Simulation summary

## Si$_3$O$_4$Br$_2$Cl$_2$ (I4$_1$)
DFT (r2SCAN) results
volume: 29.2 Å³ per atom

## TcCo2Pd2 (P63/mmc)
DFT (r2SCAN) results
largest atomic moment: 1.97 μB
magnetisation: 0.00 T
size of the spin polarisation at Fermi level: 0.0 %
lead of parallel spins over the best other order: -63 meV per magnetic atom